Computed values

crystal & symmetry & case & theory & remark & result \\
\hline
amorphous SiO2 with 4.1 OH per nm² & - & band of the Si-O stretch of OH bonded to Si (mixed with the motion of the slab's own bonds; the lower in wavenumber of 2 such; one mode per cell) at the reacting site before the step O-H* + Si2Cl6 → O-Si(SiCl3)Cl2* + HCl (SiCl3 = trichlorosilyl), 1.5 nm² cell & r2SCAN+rVV10 & not checked against measurements; one small patch, and a learned potential made the glass; less sure, as it couples to atoms that were held & infrared intensity (per cell, field normal to the surface) 10 km/mol \\
amorphous HfO$_2$ with a surface OH density of 6.7 nm⁻² & - & N atom (in C8H25HfN4; bonded to 2 C and Hf; one of 2 alike) of reacted Hf(NMe2)4 (turned into C8H25HfN4 (with H from the slab, on Hf and O)), surface concentration Γ = 0.84 nm⁻² & PBEsol ΔSCF on r2SCAN+rVV10 geometries & not checked against measurements; one small patch, and a learned potential made the glass; other products may be lower & core-level N 1s binding-energy shift (relative to N bonded to 2 C and Hf in gaseous Hf(NMe2)4) -0.65 eV \\
AuGa & Pnma & relaxed using the r2SCAN functional, b the shortest axis and c the longest & r2SCAN+SOC + Boltzmann transport with a constant relaxation time & the same calculation in r2SCAN missed its lab check on Hall coefficients for a constant mean free path; so anisotropic that a polycrystal's value can lie far from the mean & ordinary weak-field Hall coefficient at 295 K (negative if electron-like) (field along a) 0.326 ×10⁻¹⁰ m³/C; ordinary weak-field Hall coefficient at 295 K (negative if electron-like) (field along b) -1.27 ×10⁻¹⁰ m³/C; ordinary weak-field Hall coefficient at 295 K (negative if electron-like) (field along c) -0.232 ×10⁻¹⁰ m³/C; ordinary weak-field Hall coefficient at 295 K (negative if electron-like) (averaged over directions) -0.393 ×10⁻¹⁰ m³/C \\
gaseous RhF2(NH2) & - & name: amidodifluororhodium & binary-encounter-Bethe (BEB) theory on Hartree-Fock orbitals with an ωB97M-V threshold & not checked against measurements; Hartree-Fock's electronic state may differ from DFT's; a ground state's spin is unsure & total electron-impact ionization cross section at 12 eV 0.0713 Å²; total electron-impact ionization cross section at 15 eV 0.496 Å²; total electron-impact ionization cross section at 20 eV 1.95 Å²; total electron-impact ionization cross section at 30 eV 4.69 Å²; total electron-impact ionization cross section at 50 eV 7.45 Å²; total electron-impact ionization cross section at 70 eV 8.50 Å² \\
ZnInGaO$_4$ & R3m & substitutional Pt on the Ga site ($\mathrm{Pt_{Ga}}$) & r²SCAN & the spin is unsure & local moment on the Pt atom (charge 0, in its PAW sphere) 0.59 μB \\
Ta3N5 & Cmcm & interstitial Ru, in the growth that favours it most, with chemical potentials relative to the elements of 0 eV for Ru & r2SCAN with HSE06 band edges & a lower state may be missing; not checked against measurements & formation energy with Fermi level at valence band top (charge -2) 6.80 eV; formation energy with Fermi level in mid gap 1.01 eV \\
the gas-phase reaction WCl4(OiPr)2 → WCl3(OiPr)2 + Cl & - & - & a collision-limit estimate on PBE0-D3(BJ) & not checked against measurements; the functionals disagree widely & log10 of an upper bound on the high-pressure rate constant in s⁻¹ (200 °C) -10.4; log10 of an upper bound on the high-pressure rate constant in s⁻¹ (300 °C) -5.5; log10 of an upper bound on the high-pressure rate constant in s⁻¹ (400 °C) -2.0 \\
amorphous Al2O3 with 7.2 OH per nm² & - & reaction O-H* + AlMe2(OiPr) → O-AlMe(OiPr)* + CH4 (AlMe2(OiPr) = isopropoxodimethylaluminium) at a full inhibitor layer of acetylacetone (enol) (bound by Hacac + OH* → C5H7O2* + H2O; 3.6 per nm²), 1.11 nm² cell & optB88-vdW//r2SCAN+rVV10 & not checked against measurements; one patch of a glass that a learned potential made; the slab has a lower form & transition-state energy (relative to the separated reactants) -0.18 eV; activation barrier (from the adsorbed state) 1.56 eV; shift of the transition-state energy by the inhibitor (inhibited less uninhibited surface, each at its best site) 1.64 eV; reaction energy (from the separated reactants to the adsorbed products) -2.07 eV; reaction energy (from the separated reactants to the separated products) -1.95 eV \\